{"compound": "monoclinic gallium sesquioxide", "system": "temperature: 300", "method": "Boltzmann equation in PBEsol", "isotropic average of κ_ph at T = 300 K from the Peierls-Boltzmann equation at the PBEsol level [W/m-K]": 16.39, "lattice thermal conductivity along the least conductive direction at 300 K (BTE, PBEsol) [W/m-K]": 12.07, "PBEsol-BTE phonon thermal conductivity anisotropy factor (maximum/minimum) at T = 300 K": 1.76, "mean frequency-normalised phonon broadening at 300 K from Boltzmann transport with the PBEsol functional [%]": 1.40, "κ_C/(κ_P + κ_C) at T = 300 K (PBEsol phonon BTE) [%]": 2.00, "measured": "thermal conductivity = 21 W/(m K) (β)"}
{"compound": "GaSnS3", "space_group": "P-3m1", "method": "HSE06+D3", "magnetization M [μ_B/atom]": 0.00}